{"formula": "electron-impact ion-pair formation of I⁺ and Br⁻ from gas-phase IBr", "xc": "r2SCAN-D4//ωB97X-D3(BJ)", "remark": "not checked against measurements", "thermodynamic energy threshold E_thr at 0 K [eV]": 8.84}
{"formula": "gaseous SiEt3Cl", "case": "name: chlorotriethylsilane", "xc": "r2SCAN-D4//ωB97X-D3(BJ)", "remark": "not checked against measurements", "vertical ionization energy [eV]": 9.29, "adiabatic ionization energy [eV]": 8.74}
{"formula": "copper", "sg": "Fm-3m, cubic", "case": "solute element Mo at the (100)-oriented free surface, unreconstructed, with the step along [011], on the vicinal (9 -1 1) surface with terraces 11.4 Å wide, one Mo per 7.6 Å of step, with Mo as an adatom on the terrace", "xc": "r2SCAN+rVV10 on rescaled PBEsol geometries", "remark": "relaxed with another moment than this method's", "μ(Mo) [μB]": 3.5}
{"formula": "CsCl-type nickel monoaluminide", "case": "In-on-Ni substitution", "xc": "PBEsol", "remark": "not checked against measurements", "V_rel [Å^3]": 13.5, "formation energy sensitivity to equibiaxial tensile strain in the (001) plane, ∂E_form/∂ε [meV/%]": -101, "dE_f/dε (uniaxial stress ∥ [100], tensile ε > 0) [meV/%]": -31}
{"formula": "CH₃N(CH₃)CH₂CH₂NCH₃* on Si-terminated CoSi₂(111)", "xc": "rev-vdW-DF2", "smallest bond length between N of the adsorbate and Si of the surface [Å]": 1.83, "smallest bond length between N of the adsorbate and Co of the surface [Å]": 2.15, "maximum C-N bond length within the adsorbate [Å]": 1.49, "C–C bond length in the adsorbate [Å]": 1.53}
{"formula": "Mn substituting for Ni at the coincidence interface of NiAl(110) with O-terminated α-quartz SiO2(0001)", "case": "substituting for Ni 0.9 Å from the interface plane, one solute atom per 1.74 nm², matched at 15:8 surface cells, rotated by 30°, SiO2 strained by 2.9% and 0.8%", "xc": "r2SCAN", "remark": "not checked against measurements; an idealized interface, with no sites tried inside the SiO2; the partner has distorted", "segregation energy E_seg (zero: solute substituting in bulk NiAl, negative: bound) [eV]": -1.19}
{"formula": "gas-phase reaction [AlCl2(NEt2)]2 → 2 AlCl2(NEt2)", "xc": "PBE0-D3(BJ)", "remark": "not checked against measurements", "dissociation enthalpy at 298 K [kJ mol⁻¹]": 280.4, "ΔS_rxn at 298 K and 1 bar [J/(mol K)]": 242}
{"formula": "Si(100)-(2×1), with one OH and one H on each dimer, and every OH on the same side of the row", "case": "Cl atom (bonded to Si of the surface; one of 2 alike) of reacted Cl2 (split into 2 × Cl (on Si)), coverage 0.85 per nm²", "xc": "r2SCAN ΔSCF on r2SCAN+rVV10 geometries", "remark": "other products may be lower", "EB(Cl 2p3/2) (adsorbate-free surface E_vac = 0, calibrated to one experimental line) [eV]": 203.80}
{"formula": "the reaction cyclo[CH(CH2CH3)CH2CH2CH2CH2]* → cyclo[C(CH2CH3)CH2CH2CH2CH2]* + H* on Rh(111)", "xc": "RPBE//rev-vdW-DF2", "remark": "not checked against measurements", "reaction energy with each species adsorbed separately [eV]": 0.55}
{"formula": "the reaction CH3O* → HCHO* + H* on Al-terminated γ-TiAl(110)", "xc": "optB88-vdW//rev-vdW-DF2", "remark": "the same calculation in rev-vdW-DF2 missed its lab check", "barrier height from the adsorbed reactant to the transition state [eV]": 1.45}
{"formula": "amorphous In-Ga-Zn-O (In:Ga:Zn = 1:1:2)", "case": "Ga atom (bonded to 4 O; 3.32 Å from the defect) at interstitial H (charge +1; as a hydroxyl; nearest metals Zn at 2.2 Å, Zn at 2.5 Å, Zn at 2.5 Å, In at 2.7 Å and Zn at 3.1 Å)", "xc": "HSE06 on r2SCAN geometries", "remark": "such values missed their lab check; a learned potential made the glass", "NQCC C_Q for Ga-71 [MHz]": -6.8}
{"formula": "the reaction Mo(CH3C(CH2)(CH3)N)((CH3)3CN)* → Mo((CH3)3CN)* + CH3C(CH2)(CH3)N* on Mo/N-terminated β-Mo2N(001)", "xc": "optB88-vdW//rev-vdW-DF2", "remark": "this method puts whole depositions too far uphill; the program warned about an electronic state", "reaction energy with each species adsorbed separately [eV]": 1.19}